Calculated properties

At the r²SCAN+rVV10//rev-vdW-DF2 level, MoOI4 adsorbed on Mo/Si-terminated tetragonal MoSi2(110) (remark: the same calculation in rev-vdW-DF2 missed its lab check) shows a chemisorption or physisorption energy (negative if bound) of -6.81 eV and a formation energy relative to Mo(s), HI(g), H2O(g) and H2(g) of -7.71 eV.
According to harmonic transition-state theory on optB88-vdW//rev-vdW-DF2, CH3N* → CH3* + N* on the Al-terminated Al3Ti(110) surface (remark: the same calculation in rev-vdW-DF2 missed its lab check on barriers) has a log10(kf/s⁻¹) at 200 °C of -4.6, a log10(kf/s⁻¹) at 300 °C of -1.4, a log10(kf/s⁻¹) at 400 °C of 0.9 and a lg(k_rev/s⁻¹) at 300 °C, site-normalised, unit coverages of -2.9.
According to LAK on r²SCAN geometries, an In atom (bonded to 6 O; 3.53 Å from the defect) at interstitial H (charge -1; as a hydroxyl; nearest metals Ga at 2.3 Å, Zn at 2.4 Å, Zn at 2.5 Å, Ga at 2.6 Å and In at 2.8 Å) in a-InGaZnO (In:Ga:Zn = 1:1:2) (remark: such values missed their lab check, which had only other elements; a learned potential made the glass; metals trap two of the electrons, and in HSE06 such forms are almost never as stable as charge +1; includes a lasting rearrangement of the glass) has a quadrupole coupling constant C_Q of ¹¹⁵In of 205 MHz.
At the r2SCAN level, an O atom (bonded to 1 In and 2 Ga; 2.81 Å from the defect) at an O vacancy holding one H (charge -1; as H on metal; the missing O was bonded to 2 In and 1 Ga; nearest metals In at 1.9 Å, In at 2.5 Å, Ga at 3.1 Å, Ga at 3.7 Å and Ga at 3.8 Å) in a-InGaZnO4 (remark: such values missed their lab check; a learned potential made the glass; it may ionize in a larger cell; metals trap two of the electrons, and in HSE06 such forms are almost never as stable as charge +1; the sign means little, as η is near 1) shows a ¹⁷O quadrupolar coupling constant C_Q of 3.52 MHz and a quadrupolar asymmetry parameter ηQ of 0.92.
At the r²SCAN+rVV10 level, the band of the O-H stretch of hydrogen-bonded OH bonded to two Al (one mode per cell) at the reacting site after the step O-MoF5* + H2O → O-MoF4(OH)* + HF (earlier: MoF6 binds at O-H and loses F as HF) on OH-terminated α-Al2O3(0001) with 15.3 bridging OH nm⁻² (1.4 nm² cell) (remark: not checked against measurements; the product may have lower forms) shows an infrared intensity per cell for polarization perpendicular to the surface of 110 km/mol.
According to r2SCAN, interstitial Co in anatase TiO2 (space group I41/amd) (in the lowest form on its migration path) (remark: a rival form or path lies close; the supercell may bias an open shell's anisotropy; not checked against measurements) has a lowest principal elastic dipole moment at charge +3 and EF = Ev (positive sign: defect expands the lattice) of 10.6 eV, a middle eigenvalue of the elastic dipole tensor, charge state +3, EF at the valence band maximum (positive for lattice expansion) of 14.9 eV and an elastic dipole tensor, max. principal value (q = +3, EF at VBM, > 0 for expansion) of 15.3 eV.
At the harmonic transition-state theory on RPBE//rev-vdW-DF2 level, the elementary step cyclo[CH2CH2CH2CHCH]* ⟶ cyclo[CH2CH2CHCHCH]* + H* on the Si-terminated (111) facet of TiSi2 in the C54 structure (remark: the reactant is unbound in this method, so this means little) shows a log10(kf/s⁻¹) at 200 °C of 4.0, a log10(kf/s⁻¹) at 300 °C of 5.7 and a log10(kf/s⁻¹) at 400 °C of 6.9.
According to r2SCAN, an O atom (bonded to 4 In; 2.93 Å from the defect) at an O vacancy holding one H (charge -1; as H on metal; the missing O was bonded to 3 In and 1 Ga; nearest metals Ga at 1.7 Å, In at 2.4 Å, In at 2.6 Å, In at 2.9 Å and In at 3.4 Å) in a-InGaZnO (In:Ga:Zn = 3:1:1) (remark: such values missed their lab check; a learned potential made the glass; it may ionize in a larger cell; metals trap two of the electrons, and in HSE06 such forms are almost never as stable as charge +1; includes a lasting rearrangement of the glass) has a ¹⁷O quadrupolar coupling constant C_Q of 2.85 MHz and a quadrupolar asymmetry parameter ηQ of 0.72.
According to PBEsol on rescaled r²SCAN geometries (VASP), Sn on Ga's site at the antiphase boundary on (110) in GaSb (space group F-43m) (charge +1, relative to its site in the bulk) (remark: not checked against measurements) has a segregation energy at a site with 1 gallium and 3 antimony neighbours, 1.0 Å from the fault centre of -0.165 eV and a segregation energy at a site with 4 antimony neighbours, 3.3 Å from the fault centre of 0.015 eV.
At the r2SCAN level, an O atom (bonded to 1 In and 2 Ga; 3.00 Å from the defect) at interstitial H (charge -1; as H on metal; nearest metals In at 1.9 Å, In at 2.0 Å, Ga at 2.8 Å, Ga at 3.0 Å and In at 3.3 Å) in a-InGaZnO (In:Ga:Zn = 2:2:1) (remark: not checked against measurements; a learned potential made the glass; usually not the lowest form at this charge; without the cell's charged background, about 0.2 eV higher per unit of positive charge; with the core hole its sign may differ) shows an initial-state oxygen 1s core-electron binding energy minus its mean value in the film without defects of 0.05 eV and an O 1s binding energy shift without final-state effects, relative to the same atom in the absence of the defect of -0.09 eV.
According to HSE06 on r²SCAN+rVV10 geometries, a slab model of the cubic ZrO2 (100) surface (Fm-3m, free-standing, 5 cation layers) (bare, held to its symmetry) (remark: this method missed its lab check; keeps its phase only while its symmetry is held; the k-mesh can miss a band edge) has an ionisation energy from the bulk band edge (mean of both faces) of 8.66 eV.
At the a mean-field microkinetic model on rev-vdW-DF2 (worse than guessing on published processes) level, thermal ALD of RuAl on Al-terminated RuAl(100) from Ru(acac)3, then Al(CH3CH(CH2)CH3)3 (doses: 10 Pa for 2 s then 100 Pa for 10 s, with 5 s purges, acac: acetylacetonate) (remark: this model missed its lab check; the model has no sink for the precursor's carbon, so any that stays limits growth; saturation is unsure, as dense layers rebuild the surface; no growth of RuAl, with solid Al2O3 favoured; that may be false, as this functional puts deposition too far uphill; the co-reactant alone keeps depositing its own metal) shows a net growth per cycle (GPC) of Al at 100 °C of 0.00 atoms/nm² and a net growth per cycle (GPC) of Ru at 100 °C of 0.00 atoms/nm².
According to HSE06 + Boltzmann transport with a constant mean free path, rock-salt hafnium monocarbide (r2SCAN structure) (remark: not checked against measurements) has an orbital contribution to the transverse MR ratio (3-axis avg., B·λ = 100 T·nm) of 1.2 %, an orbital contribution to the transverse MR ratio (3-axis avg., B·λ = 1000 T·nm) of 56 %, a three-axis-averaged longitudinal orbital magnetoresistance at Bλ = 100 T·nm of 0.088 % and a three-axis-averaged longitudinal orbital magnetoresistance at Bλ = 1000 T·nm of 1.7 %.
According to RPBE on r²SCAN+rVV10 geometries, a wurtzite AlN(0001) capacitor with Ru(0001) electrodes under short-circuit boundary conditions (8 cation planes thick, hcp Ru strained to fit the film, abrupt single-domain model) (remark: not checked against measurements; sensitive to the k-mesh) has an out-of-plane electric field Ez inside the film (negative if antiparallel to P) of 1.0 MV/cm.
At the HSE06 level, a substitutional Cu dopant in diamond cubic silicon (space group Fd-3m) (charge +1, spin 1, about C3v symmetry, nucleus: Si with 4 Si at 2.35 to 2.36 Å, 3.85 Å from the atom with the most spin, mean of 6 alike) (remark: the ground state is unsure) shows a N↑ − N↓ in the atom's Voronoi cell of 0.036 electrons, a s contribution to the site's PAW-sphere spin magnetisation of 0.001 electrons, a local p-channel spin population (PAW-sphere projection) of 0.012 electrons and a d-orbital spin population in the atom's PAW sphere of 0.003 electrons.
At the PBE0-D3(BJ)//ωB97X-D3(BJ) level, the gas-phase ion-pair formation e⁻ + GaH2(SiMe3) → GaH(SiMe3)⁺ + H⁻ + e⁻ (remark: not checked against measurements) shows a thermodynamic energy threshold E_thr at 0 K of 8.43 eV.